fluorite-type PtAl2 [Fm-3m], -3.6% uniaxial strain along [001], other dimensions held; HSE06; lowest optical phonon at the zone centre (negative if imaginary) 253.0 cm⁻¹
hexagonal AuZn$_5$ [P-62m]; PET-OMAD-S (machine-learned potential); lowest optical phonon at the zone centre (negative if imaginary) 81.46 cm⁻¹
rhombohedral SrAs$_2$Sc$_2$O$_7$ [R32]; PBEsol; lowest optical phonon at the zone centre (negative if imaginary) 41.40 cm⁻¹; mean electronic relative permittivity 3.330; long-wavelength refractive index (mean over directions) 1.825; birefringence (extraordinary less ordinary index) -0.094
monoclinic Be$_2$Zn$_3$CdSe$_2$Te$_4$ [C2], -2% [100] uniaxial strain; PBEsol; lowest optical phonon at the zone centre (negative if imaginary) 42.91 cm⁻¹
trigonal Cd$_2$OS [P3m1], at 2 GPa; PBEsol+D3(BJ); lowest optical phonon at the zone centre (negative if imaginary) 24.01 cm⁻¹
tetragonal Ca$_3$SbBrCl$_2$ [P4/mmm]; GAM; lowest optical phonon at the zone centre (negative if imaginary) -106.5 cm⁻¹; mean electronic relative permittivity 4.681; long-wavelength refractive index (mean over directions) 2.163
orthorhombic LaAuSe$_2$ [Pnnm]; PBEsol; lowest optical phonon at the zone centre (negative if imaginary) 11.49 cm⁻¹; mean electronic relative permittivity 9.110; long-wavelength refractive index (mean over directions) 3.018
hexagonal K$_2$HfH$_6$ [P-62m], ε$_{biax}$ = +1% in the (0001) plane; r2SCAN; lowest optical phonon at the zone centre (negative if imaginary) 83.68 cm⁻¹; mean electronic relative permittivity 3.502; long-wavelength refractive index (mean over directions) 1.871; birefringence (extraordinary less ordinary index) 0.177
orthorhombic Cd$_3$Hg$_2$S$_4$Te [Imm2], at 1 GPa; Stillinger-Weber (force field); lowest optical phonon at the zone centre (negative if imaginary) 44.41 cm⁻¹
cubic ordered Mg$_{0.75}$Zn$_{0.25}$Se [P-43m]; PBEsol; lowest optical phonon at the zone centre (negative if imaginary) 71.03 cm⁻¹; mean electronic relative permittivity 5.340; long-wavelength refractive index (mean over directions) 2.311; birefringence (extraordinary less ordinary index) 0.000
trigonal MgCdZn$_2$S$_4$ [P3m1]; r2SCAN; lowest optical phonon at the zone centre (negative if imaginary) 42.35 cm⁻¹; mean lattice thermal conductivity at 300 K 9.583 W/(m K); lattice thermal conductivity across the c axis at 300 K 11.06 W/(m K); lattice thermal conductivity along the c axis at 300 K 6.635 W/(m K); mean lattice thermal conductivity at 300 K with a single isotope of each element 9.950 W/(m K)
rhombohedral MgGeN$_2$ [R3m], +1% [0001] uniaxial strain; r2SCAN; lowest optical phonon at the zone centre (negative if imaginary) 162.4 cm⁻¹; mean lattice thermal conductivity at 300 K 53.40 W/(m K); lattice thermal conductivity across the c axis at 300 K 61.09 W/(m K); lattice thermal conductivity along the c axis at 300 K 38.03 W/(m K); mean lattice thermal conductivity at 300 K with a single isotope of each element 60.59 W/(m K)